Computed values

Crystal, Symmetry, Case, Theory, Remark, Result
ZnO, -, "Ga_Zn-N_O associate, net charge +1, electron spin 1/2, roughly Cs local symmetry", DD-PBE0 on HSE06 geometries, -, total net spin on gallium atoms 0.00 electrons; total net spin on nitrogen atoms 0.70 electrons; total net spin on oxygen atoms 0.20 electrons; total net spin on zinc atoms 0.10 electrons
alpha-Al2O3, R-3c, "Ga on Al's site next to Mg on Al's site, charge +1, spin 1, about C1 symmetry, nucleus: O with 4 Al at 1.88 to 2.05 Å, 7.2 Å from the atom with the most spin", r2SCAN on HSE06 geometries, -, net unpaired spin inside the atomic Voronoi polyhedron 0.192 electrons
pristine (111) facet of Ni, -, "ordered monolayer of the phosphonic acid C12H24F3O3P (R-PO(OH)2 → RPO3H* + ½ H2, R = 12,12,12-trifluorododecyl), surface density 3.85 molecules per nm², 1 in each cell", rev-vdW-DF2, this kind of calculation missed its lab check; such changes were mostly too negative, coating-induced work function change 0.27 eV
reaction H2O* + O* → 2 OH* on Si-terminated NbSi2(10-12) precovered with 13.7 O per nm², -, 1.53 nm² surface supercell, rev-vdW-DF2, "this method missed its lab check on clean surfaces' barriers; the layer has a lower arrangement that the search missed; the surface itself rearranges; the layer rearranges into a higher form than its reference, and a lower one may exist; may include a further rebuilding of the surface; the barrier may be too low, as DFT didn't follow the whole path", "transition-state destabilisation relative to the clean surface, both energies referenced to the gas (positive = less stable) -0.52 eV"
reaction Ti(cyclo[CCHCHCHCH])(CH3)2(Cp)* → Ti(CH3)2(Cp)* + cyclo[CCHCHCHCH]* on Si-terminated C49-TiSi2(021) (axes a < c < b), -, -, harmonic transition-state theory on r2SCAN+rVV10//rev-vdW-DF2, the same calculation in rev-vdW-DF2 missed its lab check on barriers; DFT didn't follow the whole path, log₁₀ of the forward rate constant kf (s⁻¹) at 200 °C 1.4; log₁₀ of the forward rate constant kf (s⁻¹) at 300 °C 3.5; log₁₀ of the forward rate constant kf (s⁻¹) at 400 °C 5.0; base-10 logarithm of the per-site reverse rate constant in s⁻¹ at 300 °C and unit coverages 0.7
perovskite-phase BaZrO3 with Mg occupying 1 of the Ba sites in 8 formula units, -, "stress-free, space group Amm2", r2SCAN+rVV10, not checked against measurements, VBM O fraction 0.99; relative contribution of Zr orbitals to the CB edge 0.86; relative contribution of O orbitals to the CB edge 0.08; relative contribution of Ba orbitals to the CB edge 0.06
"SiHCl3–NiSi(010) adsorption system (nickel/silicon surface termination, Miller indices in the b < a < c setting)", -, -, r2SCAN+rVV10//rev-vdW-DF2, "the same calculation in rev-vdW-DF2 missed its lab check; some starts fell apart, so it may be short-lived", "adsorption energy ΔE_ads (exothermic negative) -1.24 eV; ΔEf (vs. HCl(g), SiH4(g), H2(g)) -3.78 eV"
Al on Si's site near the interface of SiO2 on Si3N4, -, "1.1 Å into the amorphous SiO2 from interface 2, at a site bonded to 1 N + 3 O", HSE06, one site in one model; this method missed its lab check, "(0/-1) charge transition level above the VBM of amorphous Si3N4 0.17 eV; Ec − E(0/-1), amorphous Si3N4 4.28 eV; (0/-1) charge transition level above the VBM of amorphous SiO2 2.50 eV; Ec − E(0/-1), amorphous SiO2 4.97 eV"
"initially bare GaAs(110), after adsorbing 3.0 Cl per nm²", -, "reaction Cl(g) → Cl(surface), 1.35 nm² cell", rev-vdW-DF2//r2SCAN+rVV10, "r2SCAN+rVV10 missed its lab check on metals; a rebuilt layer, which a real surface needn't reach", average reaction energy from zero to this coverage -3.27 eV
"tetragonal phase of ZrO2 (space group P42/nmc) with N and H substituted on 1.56% and 1.56% of the anion sites, respectively", -, "Zr32O62NH supercell, cell shape and volume relaxed to zero stress", PBEsol, not checked against measurements, mean high-frequency relative permittivity 5.68
ordered Hf0.5Zr0.5O2, "Pc, no. 7", "N_O-Si_Hf associate, polar orthorhombic phase, Hf and Zr in alternate (001) planes, charge +2, spin 1/2, on the O site with 2 Hf and 2 Zr at a mean 2.19 Å, about C1 symmetry, nucleus: O with 1 Hf at 2.07 Å and 2 Zr at 2.11 to 2.18 Å, 2.51 Å from the atom with the most spin", r2SCAN on HSE06 geometries, -, nuclear quadrupole coupling constant of ¹⁷O 1.02 MHz; net unpaired spin inside the atomic Voronoi polyhedron 0.064 electrons
the reaction Co(CH2CHCH2)(CO)3* → Co(CH2CHCH)(CO)3* + H* on Si-terminated CoSi2(111) precovered with 6.1 I per nm², -, 1.49 nm² cell, RPBE//rev-vdW-DF2, "the barrier may be far too high, as the path may not begin at the reactant's lowest pose; the layer rearranges into a higher form than its reference, and a lower one may exist; the search may have missed a lower arrangement of the layer; it binds differently on the clean surface", "transition-state destabilisation relative to the clean surface, both energies referenced to the gas (positive = less stable) 1.92 eV"
gaseous InMeCl2, -, name: dichloro(methyl)indium, G0W0@ωB97X-D3(BJ)//ωB97X-D3(BJ), -, "binding energy of occupied level 1, counted from the highest, with levels of like energy grouped 10.9 eV"
diffusion of the pair of substitutional Ta and a vacancy on Al sites along the coincidence interface of Al3Sc(111) with O-terminated α-quartz SiO2(0001), -, "3:4 lattice match, 30° rotation, strains of 1.7% and 1.7% in SiO2", r²SCAN, this method missed its lab check; an idealized interface; a lower structure may exist, "migration energy along [10-1] 3.36 eV; migration energy along [-12-1] 3.36 eV; migration barrier along the easiest direction, referenced to bulk 1.80 eV; migration barrier in the easiest direction minus the bulk's, plus the segregation energy -0.57 eV"
single Al adatom on monolayer h-BN under 1.5% of biaxial tension, -, -, r2SCAN+rVV10, -, "shortest distance to an N atom at the most stable adsorption site 2.52 angstrom; height h at the preferred adsorption site, above the top atom of the clean surface 2.58 angstrom; net atomic charge from Bader analysis at the most stable site 0.19 e; adatom local spin magnetic moment, magnitude, by Hirshfeld analysis at the energetically most favorable site 0.66 Bohr magnetons"
diamond (C), -, "point defect Se_C, net charge: +1, unpaired electrons: 1", r2SCAN + T-matrix, not checked against measurements; leaves out scattering by the defect's spin or reorientation, "lowest-lying phonon scattering resonance frequency, phase-shift derived, sharp or broad 6.7 THz"
the reaction AlHCl2* → AlCl2* + H* on Al-terminated D023-ZrAl3(110), -, -, rev-vdW-DF2, this method puts whole depositions too far uphill, ΔE_rxn (species adsorbed separately) 0.14 eV
bare W(110), -, "Cl atom (in AlCl2; bonded to Al) of the adsorbed product of the step AlCl3 → AlCl2* + Cl*, coverage 0.88 per nm²", PBEsol ΔSCF on r2SCAN+rVV10 geometries, "its lab check passed, but had no case like this; the product may have lower forms", "EB(Cl 2p3/2) (EF = 0, calibrated to one experimental line) 198.45 eV"
bare (010) surface of β-Ga2O3, -, "band of the skeletal bend at Mo bonded to Cl and four O (mixed with the skeletal bend at Ga bonded to Cl and three O; one mode per cell) at the reacting site after the step MoO2Cl2 → MoO2Cl* + Cl*, 1.4 nm² supercell", PBEsol, "such values missed their lab check in r2SCAN+rVV10; other bonds also changed, which the equation doesn't show; the product may have lower forms; less sure, as it couples to atoms that were held", harmonic normal-mode frequency 431 cm⁻¹
amorphous phase of In-Ga-Zn-O with 5:1:3 cation stoichiometry, -, hydroxyl's O at interstitial H (charge +1), LAK on r2SCAN geometries, such values missed their lab check; a learned potential made the glass; some sites aren't minima in HSE06; some sites include a lasting rearrangement of the glass, "¹⁷O NMR quadrupolar coupling magnitude abs(C_Q), averaged over 25 sites 5.16 MHz; smallest magnitude of C_Q = e²qQ/h for ¹⁷O among 25 sites 3.51 MHz; ¹⁷O C_Q magnitude (max of 25 sites) 7.52 MHz; standard deviation (1σ) of the magnitude of the ¹⁷O quadrupolar coupling constant C_Q over 25 sites 1.06 MHz; mean magnitude of the ¹⁷O quadrupolar coupling constant C_Q over the 8 sites coordinated by 2 In and 1 Zn 5.53 MHz; ¹⁷O quadrupole coupling constant magnitude C_Q averaged over the 7 sites where the ¹⁷O bonds to 3 In 4.93 MHz"
AlN, -, "Ca_Al-Ti_Al associate, charge -1, spin 1/2, about Cs symmetry, nucleus: N with 2 Al at 1.84 Å, 1 Ti at 1.90 Å and 1 Ca at 2.26 Å, 1.9 Å from the atom with the most spin", HSE06, -, a_iso(¹⁴N) -3.83 MHz; ¹⁴N dipolar HFCC A_dip (A∥ = A_iso + 2A_dip) -0.71 MHz; ¹⁴N nuclear quadrupole coupling constant 0.60 MHz; EFG asymmetry parameter η 0.53; net unpaired spin inside the atomic Voronoi polyhedron -0.005 electrons; Ns↑ − Ns↓ in the atom's PAW sphere -0.002 electrons
Al3Sc, Pm-3m, "randomly placed Ru atoms on Al sites, 2.9 per 100 lattice sites, or 4% of the Al sites", PBEsol, -, N(EF) 0.38 states/(eV atom)
"SiH3Cl* → SiH3* + Cl* on I-precovered, Si-terminated tetragonal MoSi2(112) (5.6 I/nm²)", -, 1.24 nm² surface supercell, harmonic transition-state theory on RPBE//rev-vdW-DF2, "the barrier may be too high, as the path starts above the reactants' lowest state; the surface itself rearranges; the layer rearranges into a higher form than its reference, and a lower one may exist; the search may have missed a lower arrangement of the layer", "log10 of the reactive sticking coefficient at 300 °C, neglecting site blocking by the layer -27.5"
InGaZnO4, "P2/m, no. 10", "Li_Zn-F_i associate, cation-ordered structure, total magnetic moment 4 μB for q = +2 and 3 μB for q = +1", DD-r2SCAN, the same atoms are lower as another defect; such values missed their lab check, vertical emission energy for radiative electron capture at charge state +2 1.93 eV; vertical photoionisation energy for hole release from charge state +2 2.15 eV
pristine (-111) facet of m-HfO2, -, "C atom (bonded to O, and to Hf of the surface) of intact adsorbed CO, adsorbed at a surface density of 0.76 × 10¹⁴ per cm²", PBEsol ΔSCF on r2SCAN+rVV10 geometries, "not checked against measurements; less sure, as electrons probably drifted into a level that the hole pulls down", chemical shift ΔEb of the carbon 1s binding energy relative to carbon bonded to oxygen in CO vapour -2.65 eV
RhSi, "Pnma, no. 62", "point defect Al_Rh, Δμi ≤ 0 and vacancy E_f ≥ 0 as the only bounds on the rich limits, no limits from other compounds", PBEsol on r2SCAN geometries, not checked against measurements, "Al impurity formation energy in the Rh-rich limit, referenced to bulk Al 1.75 eV; Al impurity formation energy in the Si-rich limit, referenced to bulk Al -0.02 eV"
O diffusion along the Cu(111)/Al-terminated α-Al2O3(0001) coincidence interface, -, "13:4 lattice match, 13.9° rotation, strains of -4.2% and -4.2% in Al2O3", PBEsol, the same calculation in r2SCAN missed its lab check; an idealized interface; the cell's two interfaces act on each other across the thin layer, diffusion barrier of interstitial O along [-101] 1.73 eV; diffusion barrier of interstitial O along [1-21] 1.73 eV
bare rutile GeO2(110), -, "etch step *OH + *OH → *O + H2O(g) (H2O forming from OH and a neighbouring OH; once the site has reacted with 2 HF), 1.07 nm² cell", r2SCAN+rVV10, sensitive to the slab's thickness; charges from the smooth valence density, QTAIM charge of the reacting H atom in the transition state 0.64 e
noncrystalline SiO2 with a mixed termination of Me3SiO (2.1 per nm²) and OH (2.1 per nm²), -, "etch step (*O)3Si(OH) + HF(g) + H2O(g) → (*O)3SiF + H2O(g) + H2O(g) (HF replacing OH, with H2O as the proton's relay), scission of the 1.62 Å bond at the Si with starting Si-O bonds of 1.60, 1.61, 1.62 and 1.65 Å, in-plane cell area 1.45 nm²", HSE06-D3(BJ)//r2SCAN+rVV10 with a ωB97M-V cluster correction, r2SCAN+rVV10 missed its lab check on barriers; one patch of a glass that a learned potential made; one site of one small amorphous model, "activation barrier relative to the adsorbed reactants 0.90 eV; E(TS) − E(separated reactants) -0.17 eV; reverse activation energy relative to the adsorbed products 0.91 eV; overall energy barrier (largest increase from any state to a subsequent one, including desorption) 1.07 eV"
Ru2Al3, "I4/mmm, no. 139", "structure type Os2Al3, tensile axis ∥ [110], other σij = 0", r²SCAN, past the first instability in r2SCAN, volume strain εV in tension at ε = 25% 17.3 %; volume strain εV in tension at ε = 27.5% 19.4 %; volume strain εV in tension at ε = 30% 21.3 %
one Ag adatom on pseudomorphic 2 ML Ag/Ru(0001), -, -, r2SCAN+rVV10, "not checked against measurements; the adatom is metastable, as it's lower once it enters or rearranges the surface; it may sink or react before it hops; the added element's arrangement is assumed", activation energy for adatom hopping along the easiest direction 0.039 eV
a-SiCN:H with 21 at.% H (modeled as Si46N32C26H28), -, "reaction Si-C + HCl → Si-Cl + H-C of one molecule with one Si-C bond, lowest identified by screening such bonds", rev-vdW-DF2 on r2SCAN+rVV10 geometries, "barely checked against measurements; the glass is a bond-switching model; this glass's gap and easiest reactions may be those of defects; probably about 0.2 eV too low, to judge by coupled cluster on molecules; the molecule may have easier ways to react", reaction barrier measured from the free molecule and the empty glass 0.47 eV